First-principles data

Si–N bond cleavage by aqueous H2F3⁻ in the silicon nitride cluster model Si(NHSiH3)(NH2)2-NHSiH3, 3 additional explicit water molecules, 1 M etchant, associative mechanism by ωB97M-V/SMD//B3LYP-D4 (remark: this method missed its lab check) => Gibbs free energy of the reactant complex relative to the separated reactants at 25 °C -0.2 kJ mol⁻¹, Gibbs free energy change at 25 °C from the separated reactants to transition state 1 (Si-F bond-forming step) 20.8 kJ mol⁻¹, ΔG(INT1, adduct) at 25 °C relative to separated reactants -43.3 kJ mol⁻¹, ΔG‡ of TS2 (2 H transfers) measured from the separated reactants at 25 °C -21.8 kJ mol⁻¹, ΔG(IM2) relative to isolated reactants (adduct, T = 25 °C) -56.0 kJ mol⁻¹, TS3 free energy referenced to the free reactants (Si-F bond making, 25 °C) -14.1 kJ mol⁻¹
the aqueous oxidation of the In-Sb bond of InCl2(H2O)-SbH2 (a cluster model of InSb) by Br2, 3 further explicit waters, etchant at 1 mol/L, multistep oxidation by PBE0-D3(BJ)/SMD//B3LYP-D4 (remark: this method missed its lab check; includes the metal's uptake of water; the metal may hold too few waters) => Gibbs free energy of the reactant complex relative to the separated reactants at 25 °C 16.6 kJ mol⁻¹, Gibbs energy of the intermediate relative to the separated reactants (with the bond whole and no new group other than water on the metal after the oxidant has split, 25 °C) -170.9 kJ/mol, ΔG of the product complex vs. separated reactants (25 °C) -208.9 kJ mol⁻¹
reaction of H3PO4 with the indium silicate model compound In(OH)2(H2O)-OSi(OH)3 to break the In–O bond under aqueous conditions, with 3 extra explicit water molecules and 1 M etchant, route where the new group first attaches to the metal by r2SCAN-D4/SMD//B3LYP-D4 (remark: this method missed its lab check; includes the metal's uptake of water; the metal may hold too few waters; forms with a further bridge, which can be much lower, were left out) => Gibbs free energy of the reactant complex relative to the separated reactants at 25 °C -75.8 kJ mol⁻¹, Gibbs free energy change at 25 °C from the separated reactants to transition state 1 (In-O bond-forming step) -57.2 kJ mol⁻¹, ΔG for forming the first intermediate, with the bond unbroken and a new non-water ligand on the metal, from the separate reactants at 25 °C -103.2 kJ mol⁻¹, ΔG‡ of TS2 (2 H transfers) measured from the separated reactants at 25 °C -84.9 kJ mol⁻¹, relative free energy of the bond-intact second intermediate bearing a new non-aqua ligand on the metal (25 °C, sum of isolated reactants set to zero) -90.7 kJ mol⁻¹, Gibbs free energy change from the isolated reactants to transition state 3 (indium–oxygen bond scission) at 25 °C -55.6 kJ mol⁻¹
the aqueous cleavage of the Si-C bond of Si(OH)2-CH2 in the ring Si(OH)2CH2(SiH2CH2) (a cluster model of SiC or SiCO) by water, 3 further explicit waters, in pure water, direct path with no adduct by DLPNO-CCSD(T)/CBS//B3LYP-D4 plus ωB97M-V/SMD solvation (remark: this method missed its lab check) => Gibbs free energy of the reactant complex relative to the separated reactants at 25 °C 16.2 kJ mol⁻¹, GTS − G_reactants (separated reactants) for Si-O formation with Si-C scission and 4 H transfers at 25 °C 130.9 kJ mol⁻¹, ΔG of the product complex vs. separated reactants (25 °C) -146.8 kJ mol⁻¹
aqueous-phase rupture of the Si–Ge linkage in SiH(GeH3)2-GeH3, a cluster mimicking SiGe, by OH⁻ in the presence of N(CH3)4⁺, 3 additional explicit water molecules, 1 M preassociated etchant, associative pathway by ωB97M-V/C-PCM//B3LYP-D4 (remark: this method missed its lab check) => Gibbs free energy of the reactant complex relative to the separated reactants at 25 °C 42.8 kJ mol⁻¹, Gibbs free energy change at 25 °C from the separated reactants to transition state 1 (Si-O bond-forming step) 38.3 kJ mol⁻¹, ΔG(INT1, adduct) at 25 °C relative to separated reactants 9.0 kJ mol⁻¹, ΔG(IM2) relative to isolated reactants (bond cleaved, new group on central atom, T = 25 °C) 6.0 kJ mol⁻¹, Gibbs free energy of TS3 (H transfer) relative to the separated reactants at 25 °C 14.2 kJ mol⁻¹, ΔG of the product complex vs. separated reactants (25 °C) -53.8 kJ mol⁻¹
aqueous reaction in which a water molecule, assisted by NH3, cleaves the Si-H bond of Si(OH)3-H, 3 additional explicit water molecules, 1 M etchant, associative mechanism by LC-ωPBE-D3(BJ)/SMD//B3LYP-D4 (remark: this method missed its lab check) => Gibbs free energy of the reactant complex relative to the separated reactants at 25 °C 20.7 kJ mol⁻¹, first transition-state free energy with respect to infinitely separated reactants (silicon–oxygen bond formation and hydrogen transfer, 25 °C) 53.2 kJ mol⁻¹, ΔG(INT1, adduct) at 25 °C relative to separated reactants 45.2 kJ mol⁻¹, relative free energy of TS2 at 25 °C (Si-H cleavage, separated reactants taken as zero) 78.3 kJ mol⁻¹, ΔG(IM2) relative to isolated reactants (bond cleaved, new group on central atom, T = 25 °C) 48.7 kJ mol⁻¹, Gibbs free energy of TS3 (H transfer) relative to the separated reactants at 25 °C 50.6 kJ mol⁻¹
aqueous cleavage of the Si-O bond of the silicon oxynitride cluster model Si(NH2)3-OSiH3 by HF with H3PO4, 3 additional explicit water molecules, 1 M preassociated etchant, associative pathway by LC-ωPBE-D3(BJ)/SMD//B3LYP-D4 (remark: this method missed its lab check) => Gibbs free energy of the reactant complex relative to the separated reactants at 25 °C -14.8 kJ mol⁻¹, first transition-state free energy with respect to infinitely separated reactants (silicon–fluorine bond formation and hydrogen transfer, 25 °C) -5.0 kJ mol⁻¹, ΔG(INT1, adduct) at 25 °C relative to separated reactants -63.2 kJ mol⁻¹, ΔG‡(TS2, H transfer) measured from the separated reactants at 25 °C -63.6 kJ mol⁻¹, ΔG(IM2) relative to isolated reactants (adduct, T = 25 °C) -88.4 kJ mol⁻¹, ΔG(separated reactants → adduct IM3) at 25 °C -62.8 kJ mol⁻¹
H3PO4-assisted hydrolysis of the Si-O bond of Si(CH2OH)(OH)2-OSiH3 in water (cluster model of a low-k film or silane monolayer), 3 additional explicit water molecules, 1 M etchant, associative mechanism by PBE0-D3(BJ)/SMD//B3LYP-D4 (remark: this method missed its lab check) => Gibbs free energy of the reactant complex relative to the separated reactants at 25 °C -2.6 kJ mol⁻¹, free energy ΔG of the reaction intermediate referenced to infinitely separated reactants (adduct, 25 °C) 62.5 kJ mol⁻¹, Gibbs energy of the Si–O cleavage/H-transfer transition state TS2 at 25 °C relative to the reactants at infinite separation 66.0 kJ mol⁻¹, ΔG of the product complex vs. separated reactants (25 °C) 13.1 kJ mol⁻¹
OH⁻-induced splitting of Zr(OH)F2-OZr(OH)3 (ZrO2 model cluster) at its Zr–O bond under aqueous conditions, hydrolysis reaction, 3 additional explicit waters, etchant concentration 1 mol/L by PBE0-D3(BJ)/SMD//B3LYP-D4 (remark: this method missed its lab check; includes the metal's uptake of water; the metal may hold too few waters; forms with a further bridge, which can be much lower, were left out) => Gibbs free energy of the reactant complex relative to the separated reactants at 25 °C -114.8 kJ mol⁻¹, free energy barrier to Zr–O bond breaking measured from the isolated reactants at 25 °C -62.1 kJ mol⁻¹, ΔG of the product complex vs. separated reactants (25 °C) -79.4 kJ mol⁻¹
breaking of the Si-O bond in a cluster model of SiO2, SiF3-OSiH3, on reaction with HF in the aqueous phase, 2 additional explicit water molecules, 1 M etchant, associative mechanism by PBE0-D3(BJ)/SMD//B3LYP-D4 (remark: this method missed its lab check) => Gibbs free energy of the reactant complex relative to the separated reactants at 25 °C 26.0 kJ mol⁻¹, first transition-state free energy with respect to infinitely separated reactants (silicon–fluorine bond formation and hydrogen transfer, 25 °C) 32.6 kJ mol⁻¹, ΔG(INT1, adduct) at 25 °C relative to separated reactants 14.7 kJ mol⁻¹, Gibbs energy change from the separated reactants to transition state 2 (formation of the Si–O bond accompanied by hydrogen transfer) at 25 °C 53.2 kJ mol⁻¹, ΔG(IM2) relative to isolated reactants (adduct, T = 25 °C) 17.3 kJ mol⁻¹, Gibbs free energy change from the isolated reactants to transition state 3 (silicon–oxygen bond scission) at 25 °C 40.3 kJ mol⁻¹
cleavage of the Ge–H bond in the SiGe cluster model Ge(GeH3)(SiH3)2–H by HF in aqueous solution, direct mechanism with no adduct intermediate, 3 additional explicit waters, etchant concentration 1 mol/L by ωB97M-V/C-PCM//B3LYP-D4 (remark: this method missed its lab check) => Gibbs free energy of the reactant complex relative to the separated reactants at 25 °C 44.5 kJ mol⁻¹, Gibbs energy of the activated complex minus that of the isolated reactants at 25 °C (Ge–F formation and Ge–H rupture with transfer of hydrogen) 171.8 kJ mol⁻¹, ΔG of the product complex vs. separated reactants (25 °C) 27.8 kJ mol⁻¹
HF2⁻-induced splitting of ScCl2(H2O)-OSc(OH)2(H2O) (Sc2O3 model cluster) at its Sc–O bond under aqueous conditions, with 3 extra explicit water molecules and 1 M etchant, route where the new group first attaches to the metal by LC-ωPBE-D3(BJ)/SMD//B3LYP-D4 (remark: this method missed its lab check; includes the metal's uptake of water; the metal may hold too few waters; forms with a further bridge, which can be much lower, were left out) => Gibbs free energy of the reactant complex relative to the separated reactants at 25 °C -98.9 kJ mol⁻¹, Gibbs free energy change at 25 °C from the separated reactants to transition state 1 (Sc-F bond-forming step) -71.3 kJ mol⁻¹, ΔG for forming the first intermediate, with the bond unbroken and a new non-water ligand on the metal, from the separate reactants at 25 °C -133.8 kJ mol⁻¹, Gibbs energy at 25 °C of the second transition state, where the scandium–fluorine bond forms, referenced to infinitely separated reactants -103.9 kJ mol⁻¹, relative free energy of the bond-intact second intermediate bearing a new non-aqua ligand on the metal (25 °C, sum of isolated reactants set to zero) -155.4 kJ mol⁻¹, ΔG‡ of TS3 (step with 2 H transfers) with respect to the separated reactants at 25 °C -119.1 kJ mol⁻¹
the aqueous oxidation of the Si-Ge bond of Si(OH)3-Ge(GeH3)3 (a cluster model of SiGe) by H2O2, 3 further explicit waters, etchant at 1 mol/L, multistep oxidation by ωB97M-V/C-PCM//B3LYP-D4 (remark: this method missed its lab check) => Gibbs free energy of the reactant complex relative to the separated reactants at 25 °C 19.5 kJ mol⁻¹, free energy ΔG of the reaction intermediate referenced to infinitely separated reactants (adduct, 25 °C) 85.1 kJ mol⁻¹, ΔG(TS2) vs. separated reactants (Ge–O forming, Si–Ge and O–O breaking, H transfer, 25 °C) 85.0 kJ mol⁻¹, ΔG of the product complex vs. separated reactants (25 °C) -440.3 kJ mol⁻¹
acid hydrolysis of the Si–O bond in the SiO2 cluster model SiF3-OSi(OH)3 by aqueous H3O⁺, no further explicit waters, etchant at 1 mol/L, associative path by ωB97M-V/SMD//B3LYP-D4 (remark: this method missed its lab check; with so few waters the separated reactants lie too high, so the etchant seems too reactive) => Gibbs free energy of the reactant complex relative to the separated reactants at 25 °C 7.0 kJ mol⁻¹, first transition-state free energy with respect to infinitely separated reactants (silicon–oxygen bond formation and hydrogen transfer, 25 °C) 109.7 kJ mol⁻¹, free energy ΔG of the reaction intermediate referenced to infinitely separated reactants (adduct, 25 °C) 69.0 kJ mol⁻¹, Gibbs energy of the Si–O cleavage/H-transfer transition state TS2 at 25 °C relative to the reactants at infinite separation 77.3 kJ mol⁻¹, ΔG of the product complex vs. separated reactants (25 °C) 53.2 kJ mol⁻¹
reaction in which H2O2 oxidizes the Si-Si bond of the silicon model cluster SiF3-SiH2OH in water, 3 additional explicit water molecules, 1 M etchant, stepwise oxidation by r2SCAN-D4/SMD//B3LYP-D4 (remark: this method missed its lab check) => Gibbs free energy of the reactant complex relative to the separated reactants at 25 °C 15.3 kJ mol⁻¹, Gibbs free energy change at 25 °C from the separated reactants to transition state 1 (Si-O bond-forming step) 23.6 kJ mol⁻¹, ΔG(INT1, adduct) at 25 °C relative to separated reactants 19.0 kJ mol⁻¹, ΔG(IM2) relative to isolated reactants (adduct, T = 25 °C) 10.7 kJ mol⁻¹, Gibbs energy of the third transition state relative to the separated reactants (2 Si-O bonds form, Si-Si breaks, O-O breaks and H transfer, 25 °C) -3.3 kJ/mol, ΔG of the product complex vs. separated reactants (25 °C) -566.9 kJ mol⁻¹
HF2⁻-driven aqueous cleavage of the Si-N bond in the Si-rich SiN_x model cluster Si(SiH3)3-NHSiH3, 3 additional explicit water molecules, 1 M etchant, associative mechanism by r2SCAN-D4/SMD//B3LYP-D4 (remark: this method missed its lab check) => Gibbs free energy of the reactant complex relative to the separated reactants at 25 °C 24.5 kJ mol⁻¹, first transition-state free energy with respect to infinitely separated reactants (silicon–fluorine bond formation and hydrogen transfer, 25 °C) 45.8 kJ mol⁻¹, free energy ΔG of the reaction intermediate referenced to infinitely separated reactants (adduct, 25 °C) 8.4 kJ mol⁻¹, ΔG of the product complex vs. separated reactants (25 °C) -9.8 kJ mol⁻¹
H2SO5 oxidation of the Ge–Ge linkage of GeH2(OH)-GeH3 (a molecular model of germanium) in water, 3 additional explicit water molecules, 1 M preassociated etchant, stepwise oxidation by ωB97M-V/C-PCM//B3LYP-D4 (remark: this method missed its lab check) => Gibbs free energy of the reactant complex relative to the separated reactants at 25 °C 3.1 kJ mol⁻¹, Gibbs free energy change at 25 °C from the separated reactants to transition state 1 (Ge-O bond-forming step) 25.6 kJ mol⁻¹, ΔG(INT1, adduct) at 25 °C relative to separated reactants 23.0 kJ mol⁻¹, ΔG‡(TS2, H transfer) measured from the separated reactants at 25 °C 22.8 kJ mol⁻¹, ΔG(IM2) relative to isolated reactants (adduct, T = 25 °C) 12.3 kJ mol⁻¹, ΔG of the product complex vs. separated reactants (25 °C) -380.1 kJ mol⁻¹
breaking of the Ga-P bond in a cluster model of GaP, Ga(OH)2(H2O)-PH2, on reaction with H3PO4 in the aqueous phase, with 2 extra explicit water molecules and 1 M etchant, route where the new group first attaches to the metal by LC-ωPBE-D3(BJ)/SMD//B3LYP-D4 (remark: this method missed its lab check; includes the metal's uptake of water; the metal may hold too few waters) => Gibbs free energy of the reactant complex relative to the separated reactants at 25 °C -27.1 kJ mol⁻¹, Gibbs free energy change at 25 °C from the separated reactants to transition state 1 (Ga-O bond-forming step) 6.1 kJ mol⁻¹, ΔG for forming the first intermediate, with the bond unbroken and a new non-water ligand on the metal, from the separate reactants at 25 °C -46.2 kJ mol⁻¹, ΔG‡ of TS2 (2 H transfers) measured from the separated reactants at 25 °C 5.4 kJ mol⁻¹, relative free energy of the bond-intact second intermediate bearing a new non-aqua ligand on the metal (25 °C, sum of isolated reactants set to zero) -27.1 kJ mol⁻¹, ΔG of the product complex vs. separated reactants (25 °C) -33.7 kJ mol⁻¹
aqueous Si–O cleavage reaction between NH2OH (reacting at its O site) and SiF3-OSiH3 (a molecular model of SiO2), 3 additional explicit water molecules, 1 M etchant, associative mechanism by LC-ωPBE-D3(BJ)/SMD//B3LYP-D4 (remark: this method missed its lab check) => Gibbs free energy of the reactant complex relative to the separated reactants at 25 °C 28.6 kJ mol⁻¹, Gibbs free energy change at 25 °C from the separated reactants to transition state 1 (Si-O bond-forming step) 29.2 kJ mol⁻¹, ΔG(INT1, adduct) at 25 °C relative to separated reactants 18.9 kJ mol⁻¹, ΔG‡(TS2, H transfer) measured from the separated reactants at 25 °C 23.2 kJ mol⁻¹, ΔG(IM2) relative to isolated reactants (adduct, T = 25 °C) -21.6 kJ mol⁻¹, TS3 free energy referenced to the free reactants (Si-O bond making, 25 °C) -1.5 kJ mol⁻¹
breaking of the Si-Ge bond in a cluster model of SiGe, Si(GeH3)(OH)F-GeH3, on reaction with HF in the aqueous phase, 3 additional explicit water molecules, 1 M etchant, associative mechanism by LC-ωPBE-D3(BJ)/SMD//B3LYP-D4 (remark: this method missed its lab check) => Gibbs free energy of the reactant complex relative to the separated reactants at 25 °C 16.5 kJ mol⁻¹, ΔG_TS1 vs. isolated reactants (Si–F bond making plus 2 H transfers, T = 25 °C) 39.4 kJ mol⁻¹, ΔG(INT1, adduct) at 25 °C relative to separated reactants 28.5 kJ mol⁻¹, relative free energy of TS2 at 25 °C (Si-Ge cleavage, separated reactants taken as zero) 79.7 kJ mol⁻¹, ΔG(IM2) relative to isolated reactants (bond cleaved, new group on central atom, T = 25 °C) 61.3 kJ mol⁻¹, ΔG of the product complex vs. separated reactants (25 °C) -85.9 kJ mol⁻¹
the aqueous cleavage of the Si-N bond of SiF3-NHBH2 (a cluster model of SiBN) by H3PO4, 3 further explicit waters, etchant at 1 mol/L, associative path by PBE0-D3(BJ)/SMD//B3LYP-D4 (remark: this method missed its lab check) => Gibbs free energy of the reactant complex relative to the separated reactants at 25 °C 26.7 kJ mol⁻¹, Gibbs free energy change at 25 °C from the separated reactants to transition state 1 (Si-O bond-forming step) 31.9 kJ mol⁻¹, ΔG(INT1, adduct) at 25 °C relative to separated reactants 9.8 kJ mol⁻¹, ΔG‡(TS2, H transfer) measured from the separated reactants at 25 °C 56.3 kJ mol⁻¹, ΔG(IM2) relative to isolated reactants (adduct, T = 25 °C) 31.7 kJ mol⁻¹, ΔG of the product complex vs. separated reactants (25 °C) -22.3 kJ mol⁻¹
Si–N bond cleavage by aqueous H2F3⁻ in the silicon nitride cluster model Si(NH2)(OH)2-N(SiH3)2, 3 additional explicit water molecules, 1 M etchant, associative mechanism by LC-ωPBE-D3(BJ)/SMD//B3LYP-D4 (remark: this method missed its lab check) => Gibbs free energy of the reactant complex relative to the separated reactants at 25 °C 0.4 kJ mol⁻¹, Gibbs free energy change at 25 °C from the separated reactants to transition state 1 (Si-F bond-forming step) 22.2 kJ mol⁻¹, ΔG(INT1, adduct) at 25 °C relative to separated reactants -23.5 kJ mol⁻¹, Gibbs energy change from the separated reactants to transition state 2 (formation of the Si–F bond accompanied by hydrogen transfer) at 25 °C 8.1 kJ mol⁻¹, ΔG(IM2) relative to isolated reactants (adduct, T = 25 °C) -16.1 kJ mol⁻¹, ΔG‡ of TS3 (step with 2 H transfers) with respect to the separated reactants at 25 °C 6.7 kJ mol⁻¹
the aqueous cleavage of the Si-N bond of SiF3-N(CH3)2 (a cluster model of SiCN) by HF with H3O⁺, 3 further explicit waters, etchant at 1 mol/L, its parts already together, associative path by r2SCAN-D4/SMD//B3LYP-D4 (remark: this method missed its lab check) => Gibbs free energy of the reactant complex relative to the separated reactants at 25 °C 24.3 kJ mol⁻¹, ΔG_TS1 vs. isolated reactants (Si–F bond making plus 2 H transfers, T = 25 °C) 33.7 kJ mol⁻¹, ΔG(INT1, adduct) at 25 °C relative to separated reactants -68.1 kJ mol⁻¹, Gibbs energy at 25 °C of the second transition state, where the silicon–oxygen bond forms, referenced to infinitely separated reactants -49.4 kJ mol⁻¹, ΔG(IM2) relative to isolated reactants (adduct, T = 25 °C) -72.1 kJ mol⁻¹, G(TS3, Si-N breaking + H transfer) − G(separated reactants) at 25 °C -1.2 kJ mol⁻¹
the aqueous cleavage of the Al-N bond of AlF2(H2O)-NHAl(OH)2(H2O) (a cluster model of AlN) by HF2⁻, 3 further explicit waters, etchant at 1 mol/L, a path on which the metal first binds the new group by PBE0-D3(BJ)/SMD//B3LYP-D4 (remark: this method missed its lab check; includes the metal's uptake of water; the metal may hold too few waters; forms with a further bridge, which can be much lower, were left out) => Gibbs free energy of the reactant complex relative to the separated reactants at 25 °C 1.3 kJ mol⁻¹, Gibbs free energy change at 25 °C from the separated reactants to transition state 1 (Al-F bond-forming step) 16.8 kJ mol⁻¹, ΔG for forming the first intermediate, with the bond unbroken and a new non-water ligand on the metal, from the separate reactants at 25 °C -34.9 kJ mol⁻¹, Gibbs energy at 25 °C of the second transition state, where the aluminum–fluorine bond forms, referenced to infinitely separated reactants -7.7 kJ mol⁻¹, relative free energy of the bond-intact second intermediate bearing a new non-aqua ligand on the metal (25 °C, sum of isolated reactants set to zero) -36.6 kJ mol⁻¹, Gibbs free energy change from the isolated reactants to transition state 3 (aluminum–nitrogen bond scission) at 25 °C -1.2 kJ mol⁻¹
rupture of the silicon–oxygen bond of the low-k organosilicate model compound Si(CH3)(OH)2-OSiH3 by the OH⁻ anion in an aqueous medium, 2 additional explicit water molecules, 1 M etchant, associative mechanism by r2SCAN-D4/SMD//B3LYP-D4 (remark: this method missed its lab check) => Gibbs free energy of the reactant complex relative to the separated reactants at 25 °C -20.8 kJ mol⁻¹, Gibbs free energy change at 25 °C from the separated reactants to transition state 1 (Si-O bond-forming step) 33.3 kJ mol⁻¹, free energy ΔG of the reaction intermediate referenced to infinitely separated reactants (adduct, 25 °C) 17.8 kJ mol⁻¹, relative free energy of TS2 at 25 °C (Si-O cleavage, separated reactants taken as zero) 27.0 kJ mol⁻¹, ΔG of the product complex vs. separated reactants (25 °C) -33.1 kJ mol⁻¹
splitting of Si(CH3)(OH)2–CH3 (a cluster mimicking low-k organosilica) at the Si–C bond by HF under aqueous conditions, explicit solvation by 3 extra waters, 1 molar etchant, dissociative channel by DLPNO-CCSD(T)/CBS//B3LYP-D4 plus ωB97M-V/SMD solvation (remark: this method missed its lab check) => Gibbs free energy of the reactant complex relative to the separated reactants at 25 °C 25.3 kJ mol⁻¹, Gibbs energy of the first transition state relative to the separated reactants (Si-C breaks and 3 H transfers, 25 °C) 178.7 kJ/mol, ΔG(intermediate) vs. separated reactants (bond broken, site left vacant, 25 °C) 122.3 kJ mol⁻¹, ΔG of the product complex vs. separated reactants (25 °C) -101.4 kJ mol⁻¹
oxidation of the Ge-Ge bond in the GeH2(OH)-GeH3 cluster (a model for germanium) by H2O2 in the presence of F⁻ in aqueous medium, 3 more explicit waters, c(etchant) = 1 mol/L, etchant preassembled, oxidation in one step by LC-ωPBE-D3(BJ)/SMD//B3LYP-D4 (remark: this method missed its lab check) => Gibbs free energy of the reactant complex relative to the separated reactants at 25 °C 9.7 kJ mol⁻¹, TS free energy vs. isolated reactants (2 new Ge-O bonds, Ge-Ge and O-O cleaved, H transfer) at 25 °C 156.3 kJ mol⁻¹, ΔG of the product complex vs. separated reactants (25 °C) -350.5 kJ mol⁻¹
the aqueous cleavage of the Si-C bond of Si(OH)3-CH3 (a cluster model of a low-k organosilicate) by HF2⁻, 1 further explicit water, etchant at 1 mol/L, associative path by LC-ωPBE-D3(BJ)/SMD//B3LYP-D4 (remark: this method missed its lab check; with so few waters the separated reactants lie too high, so the etchant seems too reactive) => Gibbs free energy of the reactant complex relative to the separated reactants at 25 °C 13.6 kJ mol⁻¹, Gibbs free energy change at 25 °C from the separated reactants to transition state 1 (Si-F bond-forming step) 63.9 kJ mol⁻¹, free energy ΔG of the reaction intermediate referenced to infinitely separated reactants (adduct, 25 °C) 47.1 kJ mol⁻¹, Gibbs energy at 25 °C of the second transition state, where the Si–C bond is cleaved and hydrogen is transferred, referenced to infinitely separated reactants 159.1 kJ mol⁻¹, ΔG of the product complex vs. separated reactants (25 °C) -72.4 kJ mol⁻¹
the aqueous cleavage of the W-N bond of WO2(OH)-NHWO2OH (a cluster model of the oxidised surface of a nitride of W) by H3PO4, 3 further explicit waters, etchant at 1 mol/L, a path on which the metal first binds the new group by ωB97M-V/C-PCM//B3LYP-D4 (remark: this method missed its lab check; includes the metal's uptake of water; the metal may hold too few waters; forms with a further bridge, which can be much lower, were left out) => Gibbs free energy of the reactant complex relative to the separated reactants at 25 °C -63.3 kJ mol⁻¹, first transition-state free energy with respect to infinitely separated reactants (tungsten–oxygen bond formation and hydrogen transfer, 25 °C) -48.8 kJ mol⁻¹, ΔG for forming the first intermediate, with the bond unbroken and a new non-water ligand on the metal, from the separate reactants at 25 °C -99.3 kJ mol⁻¹, Gibbs energy at 25 °C of the second transition state, where the tungsten–oxygen bond forms, referenced to infinitely separated reactants -69.9 kJ mol⁻¹, relative free energy of the bond-intact second intermediate bearing a new non-aqua ligand on the metal (25 °C, sum of isolated reactants set to zero) -96.3 kJ mol⁻¹, ΔG of the product complex vs. separated reactants (25 °C) -145.0 kJ mol⁻¹
the aqueous cleavage of the Hf-N bond of HfF3-NHHf(OH)3 (a cluster model of the oxidised surface of a nitride of Hf) by HCl, 3 further explicit waters, etchant at 1 mol/L, its parts already together, a path on which the metal first binds the new group by r2SCAN-D4/SMD//B3LYP-D4 (remark: this method missed its lab check; includes the metal's uptake of water; the metal may hold too few waters; forms with a further bridge, which can be much lower, were left out) => Gibbs free energy of the reactant complex relative to the separated reactants at 25 °C -186.5 kJ mol⁻¹, Gibbs free energy change at 25 °C from the separated reactants to transition state 1 (Hf-Cl bond-forming step) -154.3 kJ mol⁻¹, relative Gibbs energy ΔG of the intermediate (bond uncleaved, incoming non-water group bound to the metal, 25 °C, separated reactants as zero) -206.9 kJ mol⁻¹, relative free energy of TS2 at 25 °C (Hf-N cleavage, separated reactants taken as zero) -145.1 kJ mol⁻¹, ΔG of the product complex vs. separated reactants (25 °C) -255.0 kJ mol⁻¹
splitting of the Hf–N bond of HfF3-NH2 (a molecular model of the oxidised surface of hafnium nitride) on reaction with HCl in water, extra explicit H2O: 3, etchant: 1 mol/L, preassociated, pathway: metal binds incoming ligand first by LC-ωPBE-D3(BJ)/SMD//B3LYP-D4 (remark: this method missed its lab check; includes the metal's uptake of water; the metal may hold too few waters) => Gibbs free energy of the reactant complex relative to the separated reactants at 25 °C -180.5 kJ mol⁻¹, Gibbs free energy change at 25 °C from the separated reactants to transition state 1 (Hf-Cl bond-forming step) -141.9 kJ mol⁻¹, relative Gibbs energy ΔG of the intermediate (bond uncleaved, incoming non-water group bound to the metal, 25 °C, separated reactants as zero) -180.8 kJ mol⁻¹, Gibbs energy of the Hf–N cleavage/H-transfer transition state TS2 at 25 °C relative to the reactants at infinite separation -133.2 kJ mol⁻¹, ΔG of the product complex vs. separated reactants (25 °C) -193.0 kJ mol⁻¹
acid hydrolysis of the Si–Ge bond in the SiGe cluster model SiH3-GeH3 by aqueous H3O⁺, direct mechanism with no adduct intermediate, 3 additional explicit waters, etchant concentration 1 mol/L by PBE0-D3(BJ)/SMD//B3LYP-D4 (remark: this method missed its lab check; probably too high, as the hydronium must stay beside the bond) => Gibbs free energy of the reactant complex relative to the separated reactants at 25 °C 30.9 kJ mol⁻¹, free-energy barrier from the separated reactants at 25 °C for forming Si–O and breaking Si–Ge with 2 H transfers 155.6 kJ mol⁻¹, ΔG of the product complex vs. separated reactants (25 °C) -2.4 kJ mol⁻¹